| Formula | Space group | Method | Result |
|---|---|---|---|
| PdHf2O5 | P2_12_12_1 | r2SCAN | density 7.94 g/cm³; energy above competing phases 151 meV/atom; cohesive energy 6.73 eV/atom |
| NaBrF2 | R-3m | r2SCAN | density 3.23 g/cm³; energy above competing phases 39 meV/atom; cohesive energy 2.82 eV/atom |
| TlGaAs2 | I-42d | r²SCAN+rVV10 | density 6.77 g/cm³; energy above competing phases 65 meV/atom; cohesive energy 3.04 eV/atom; states at Fermi level 0.00 per eV per atom |
| BaSrYTaO6 | P4_2/n | r2SCAN | density 6.71 g/cm³; energy above competing phases 12 meV/atom; cohesive energy 6.76 eV/atom |
| CuMgNiCoSe4 | P3m1 | r²SCAN+rVV10 | density 6.18 g/cm³; energy above competing phases 114 meV/atom; cohesive energy 3.84 eV/atom; states at Fermi level 0.20 per eV per atom |
| SrCuSb2O5 | P4/mbm | r2SCAN | density 6.52 g/cm³; energy above competing phases 306 meV/atom; cohesive energy 4.29 eV/atom; states at Fermi level 0.16 per eV per atom |
| YHf3N5 | Cm | r2SCAN | density 9.51 g/cm³; energy above competing phases 37 meV/atom; cohesive energy 7.12 eV/atom |
| Ba2ZnZrS5 | Pnma | r2SCAN | density 4.11 g/cm³; energy above competing phases 62 meV/atom; cohesive energy 4.78 eV/atom |
| Ni4CoGeO8 | F-43m | r²SCAN+U | density 5.92 g/cm³; energy above competing phases 12 meV/atom |
| Ti8Si | R32 | r2SCAN | density 4.54 g/cm³; energy above competing phases 105 meV/atom; cohesive energy 4.82 eV/atom; states at Fermi level 0.66 per eV per atom |
| PdRu2O4 | P1 | r2SCAN | density 7.40 g/cm³; energy above competing phases 281 meV/atom; cohesive energy 4.75 eV/atom; states at Fermi level 0.22 per eV per atom |
| Au2AgGa | Pmma | PBEsol | density 13.92 g/cm³; states at Fermi level 0.27 per eV per atom |